| Formula | Symmetry | Case | Method | Remark | Result |
|---|---|---|---|---|---|
| CaAg | Cmcm | - | PBE | - | density of states N(E) averaged over approximately EF ± 0.4 eV 0.557 states/eV per atom |
| rock-salt strontium monoselenide(110) surface | - | 8.8 Å thick | SevenNet-l3i5 (machine-learned potential) | - | surface formation energy 0.7 J/m^2 |
| B₂NP | Cm, No. 8 | neutral V_{P} (site 2 of 3), 36-atom supercell, referenced to the pure elements | PBEsol | - | E_form 2.6 eV |
| Cd5SeTe4 | R3m | Bi substituting for Te (site 1 of 4), 1 in 16 | PBE | - | substitution energy 1.8 eV |
| CsRbNaScF₆ | F4̄3m, No. 216 | - | PBEsol | doubtful | reciprocal of the direction-averaged inverse hole effective mass 8.570 mₑ |
| Ag₄TiS₄ | I4̄2m, No. 121 | - | PET-MAD-S 1.6 (machine-learned potential) | - | bulk modulus 45 GPa |
| Mn3Pd2Au | Cmmm | - | PBEsol | - | cell parameter a 4.034 Å; unit cell dimension b 12.09 Å; lattice parameter c 3.618 Å; density 10.82 g/cm^3; mean NN distance 2.692 Å; shortest interatomic distance 2.683 Å |
| CaSn₃Te₄ | Pm3̄m, No. 221 | - | LDA | doubtful | formation energy referenced to the Fm3̄m phases of SnTe and CaTe 12.76 meV atom⁻¹ |
| Sn3Ge3N8 | Pm | neutral Ge vacancy (site 2 of 3), 28-atom cell | PBEsol | - | average outward displacement of the defect's nearest neighbors 0.293 Å; maximum host-atom displacement Δr_max 1.236 Å |
| KSbO3 | R-3 | - | r2SCAN+D3(BJ) | doubtful: it includes the strain energy of another functional's geometry | heat of formation -1.8 eV per atom |
| Ba2S3 | I41md | (110) surface, 8.6 Å film | HSE06 | - | calculated minimum direct band gap 3.114 eV |
| NaLi₂H₃(101̄0) surface | P3̄m1, No. 164 | 13.1 Å thick | LDA | - | electron affinity 1.4 eV |
| GeSiN₂O | P2₁, No. 4 | - | HSE06 | - | calculated minimum direct band gap 5.481 eV |
| In₄AlAs₅(010) surface | Cm, No. 8 | 6.5 Å thick | PET-OMat-S (machine-learned potential) | - | surface formation energy 0.5 J/m^2 |
| Hf4ZrN5 | Cm | neutral Hf vacancy (site 1 of 4), 30-atom cell | r2SCAN | - | density of states N(E) averaged over approximately EF ± 0.4 eV 0.275 states/eV per atom |
| GeBi2S2Te2 | - | As substituting for S (6-fold site) in a sheet, 1 in 8 | PBE | doubtful: the moment doesn't fit the electron count, so bands are partly filled on this k-mesh | total magnetic moment per cell 0.775 Bohr magnetons; highest spin moment of any atom 0.106 Bohr magnetons |
| Hg2AsI | R3m | (11-20) surface, 9.0 Å film | PBE | - | E_vac − E_VBM 4.9 eV |
| hexagonal Gd2O3 | P-3m1 | (0001) surface, 11.7 Å film | PBEsol | - | mean NN distance 2.300 Å; slab thickness between the outermost nuclei 10.01 Å; shortest interatomic distance 2.229 Å |
| InAl₃O₆ | R3, No. 146 | - | SevenNet-l3i5 (machine-learned potential) | - | VRH shear modulus G 105.6 GPa; Young's modulus (Voigt–Reuss–Hill average) 269.6 GPa; stiffness matrix element C11 380.9 GPa; stiffness matrix element C12 156.8 GPa; stiffness matrix element C13 104.5 GPa; stiffness matrix element C33 333.5 GPa |
| CoPd5I2 | I4/mmm | sheet, 2 layers | rVV10 | - | density of states N(E) averaged over approximately EF ± 0.2 eV 1.133 states/eV per atom; spin polarisation in the vicinity of the Fermi level -44.93 %; highest spin moment of any atom 2.322 Bohr magnetons |
| Cd₃SSe₂ | Immm, No. 71 | - | r2SCAN | - | heat of formation -0.7 eV per atom |
| WMoSeTe3 | P21/m | - | optB88-vdW | - | calculated minimum direct band gap 1.017 eV |
| trigermanium tetranitride | I4̄3d, No. 220 | - | PBE0@PBE | - | calculated max. energy gap near EF 3.911 eV; calculated energy of the lowest unoccupied state relative to the highest occupied state 3.911 eV |
| hexagonal close-packed elemental rhodium(112̄0) surface | - | 6.8 Å thick | rev-vdW-DF2 | doubtful: it includes the strain energy of another functional's geometry | surface formation energy 2.8 J/m^2 |